zinc bromide (I4_1/acd), Cu_Zn, at the defect's most favorable μ limit
functional: r2SCAN+rVV10 with HSE06 band edges
formation energy for EF in the middle of the band gap: 1.17 eV